First-principles data

formula  symmetry  case  theory  remark  result
Li₅CrCl₈  Cmmm  -  r2SCAN+U  -  highest phonon frequency 397 cm-1; highest longitudinal phonon frequency at gamma 393 cm-1; mean phonon frequency 202 cm-1; Debye temperature of the mean phonon frequency 387 K; widest phonon gap 0 cm-1; zero point energy 37.5 meV/atom
EuCrTeO₆  P-31c  calculated at 600 K  DFT-r2SCAN  -  lattice thermal conductivity within one 100 nm grain (a) 3.7 W/(m K); lattice thermal conductivity within one 100 nm grain (b) 3.7 W/(m K); lattice thermal conductivity within one 100 nm grain (c) 2.7 W/(m K)
Rb₂NaMnF₆  I4/mmm  -  r2SCAN+U  -  highest phonon frequency 608 cm-1; highest longitudinal phonon frequency at gamma 608 cm-1; mean phonon frequency 221 cm-1; Debye temperature of the mean phonon frequency 424 K; widest phonon gap 99 cm-1; zero point energy 41.1 meV/atom
W2Co21B6  Fm-3m  -  DFT-r2SCAN  -  mean linear thermal expansion (100 K) 3.5 ppm/K; mean linear thermal expansion (200 K) 6.5 ppm/K; mean linear thermal expansion (300 K) 7.8 ppm/K; mean linear thermal expansion (400 K) 8.4 ppm/K; mean linear thermal expansion (500 K) 8.7 ppm/K; mean linear thermal expansion (700 K) 9.0 ppm/K
Al2CrS4  I-4  -  DFT-r2SCAN  -  highest phonon frequency 503 cm-1; highest longitudinal phonon frequency at gamma 503 cm-1; mean phonon frequency 262 cm-1; Debye temperature of the mean phonon frequency 503 K; widest phonon gap 35 cm-1; zero point energy 48.8 meV/atom
Ba₂CuO₂Se  P4/mmm  calculated at 300 K  DFT-r2SCAN  -  lattice thermal conductivity 4.1 W/(m K); isotopically pure lattice thermal conductivity 4.2 W/(m K); lattice thermal conductivity in 100 nm grains 3.2 W/(m K); lattice thermal diffusivity 2.2 mm²/s; isochoric heat capacity 1.89 MJ/(m³ K); heat capacity weighted anharmonic linewidth percent of frequency 2.8
Pb2O3  P21/c  -  r2SCAN with spin–orbit coupling  The undoped crystal's own electrons and holes change the coefficient by 10 μV/K or more up to 10¹⁸ per cm³ at 900 K, and the second set's often at heavier doping and lower temperature too. Those values hang on the gap, and on giving electrons and holes the same relaxation time. r2SCAN usually makes a gap too narrow. HSE06 gives these bands a gap of 1.97 eV  undoped carriers of each sign (900 K) 1e+17 per cm³
BaIn₂Te₄  I422  -  r2SCAN+rVV10 and r2SCAN  -  strongest infrared line 147 cm-1; strongest infrared line's intensity 441 km/mol; total infrared intensity 1027 km/mol; highest polar longitudinal frequency 181 cm-1
TlGeI3  Pnma  -  r2SCAN+rVV10 and r2SCAN  -  mean longitudinal polar phonon 14 meV
NaCaLaH₆  P3  -  DFT-r2SCAN  -  mean on site force constant (Na) 33 N/m; mean on site force constant (Ca) 97 N/m; mean on site force constant (La) 201 N/m; mean on site force constant (H) 44 N/m
Ca₂SnMoO₆  P2₁/c  -  DFT-r2SCAN  -  rms displacement at 298 K (Mo, a) 0.056 Å; rms displacement at 298 K (Mo, b) 0.053 Å; rms displacement at 298 K (Mo, c) 0.055 Å; rms displacement at 298 K (O, a) 0.080 Å; rms displacement at 298 K (O, b) 0.081 Å; rms displacement at 298 K (O, c) 0.084 Å
In2(HPO3)3  P63/m  -  DFT-r2SCAN  -  rms displacement along one axis at 0 K (In) 0.039 Å; rms displacement along one axis at 0 K (H) 0.131 Å; rms displacement along one axis at 0 K (P) 0.046 Å; rms displacement along one axis at 0 K (O) 0.067 Å